DFT results

LiAg3Ni2O6 (space group C2/m) by r2SCAN+U => net magnetic moment μ 0.00 μ_B/atom
ordered Ge₀.₅Si₀.₅O₂ (space group Cmmm) by hybrid DFT (HSE06) => net magnetic moment μ 0.00 μ_B/atom
O4 Sc7 Zr1 (space group R3m) by DFT-PBEsol => net magnetic moment μ 0.00 μ_B/atom
Se6 Ta1 Tl1 W2 (space group P6̄2m) by r2SCAN+rVV10 => net magnetic moment μ 0.00 μ_B/atom
Hf1 Se3 Sn1 (space group Pnma) by r2SCAN+rVV10 => net magnetic moment μ 0.00 μ_B/atom
Al4 C5 Hf4 (space group P6̄m2) by DFT (r2SCAN) => net magnetic moment μ 0.00 μ_B/atom
Al1 Pt2 Sc1 (space group P6₃/mmc) by DFT (r2SCAN) => net magnetic moment μ 0.00 μ_B/atom
Ba2 H2 Mg1 O2 (space group I4/mmm) by hybrid DFT (HSE06) => net magnetic moment μ 0.00 μ_B/atom
Zn3NiO4 (space group Cmc21) by r2SCAN+U => net magnetic moment μ 0.00 μ_B/atom
Lu1 O6 Rb1 Sb1 Y1 (space group C2) by DFT (r2SCAN) => net magnetic moment μ 0.00 μ_B/atom
Bi12 O20 Ti1 (space group I23) by hybrid DFT (HSE06) => net magnetic moment μ 0.00 μ_B/atom
calcium ferrite-type NaScTiO₄ by DFT (r2SCAN) => net magnetic moment μ 0.00 μ_B/atom
Er1 H1 S1 (space group P6̄m2) by DFT (r2SCAN) (remark: 4f moments left out) => net magnetic moment μ 0.00 μ_B/atom
Li2CaO2 (space group P-3m1) by DFT (r2SCAN) => net magnetic moment μ 0.00 μ_B/atom
MgNiZn (space group Cmcm) by DFT (r2SCAN) => net magnetic moment μ 0.00 μ_B/atom
skutterudite NiAs₃ by DFT (r2SCAN) => net magnetic moment μ 0.00 μ_B/atom